DFT results

Task: estimate the HSE result for BaFeCr2O8 (space group P-1).
Answer: calculated minimum direct band gap 1.63 eV

Task: estimate the HSE result for tetragonal Ag(XeF$_2$)$_2$(PF$_6$) (space group I4/mcm, No. 140).
Answer: calculated minimum direct band gap 2.86 eV, calculated band gap including spin-orbit coupling 2.66 eV and calculated lowest direct bandgap including spin-orbit interaction 2.83 eV

Task: estimate the HSE result for orthorhombic C$_6$H$_3$Br$_3$N$_2$ (space group Pca2$_1$, No. 29).
Answer: calculated minimum direct band gap 4.71 eV and calculated band gap including spin-orbit coupling 4.68 eV

Q: What does HSE give for Ca3GeSe4 (space group Pmm2)?
A: The calculated minimum direct band gap is 1.51 eV and the calculated band gap including spin-orbit coupling is 1.44 eV.

Q: What does HSE give for orthorhombic CaHfF$_6$ (space group Cmme, No. 67)?
A: The calculated minimum direct band gap is 9.53 eV, the calculated band gap including spin-orbit coupling is 9.51 eV and the calculated lowest direct bandgap including spin-orbit interaction is 9.51 eV.

Task: estimate the HSE result for monoclinic La$_2$BrCl$_5$ (space group Pm, No. 6).
Answer: calculated minimum direct band gap 5.42 eV, calculated band gap including spin-orbit coupling 5.34 eV and calculated lowest direct bandgap including spin-orbit interaction 5.34 eV

Q: What does HSE give for triclinic Ru(HF$_2$)F$_4$ (space group P$\bar{1}$, No. 2)?
A: The calculated minimum direct band gap is 3.19 eV.

Task: estimate the r²SCAN+U result for Sr2CoRhO5 (space group Cmc21).
Answer: calculated minimum direct band gap 0.97 eV